First-principles data

r²SCAN on r²SCAN+rVV10 geometries run on a free-standing (001) film of 6 cation layers cut from antipolar orthorhombic (Pbca) ZrO2, indexed on a 10.1 × 5.3 × 5.1 Å cell, bare, doped with 1 Ti for Zr per 53 Å² cell, dopants in the middle layers (remark: not checked against measurements) finished: ΔE_sol (host + rutile TiO₂ → doped host + monoclinic ZrO₂) = 0.499 eV per Ti, absolute difference in vacuum-level step between the doped and undoped films = 0.03 eV
r²SCAN on r²SCAN+rVV10 geometries run on free-standing (-111) slab of monoclinic (P21/c) HfO₂ with 6 cation layers, with 2 H2O taken up on each face, doped with 1 Ti for Hf per 44 Å² cell, dopants in the second cation layer (remark: not checked against measurements) finished: ΔE_sol (host + rutile TiO₂ → doped host + monoclinic HfO₂) = 0.315 eV per Ti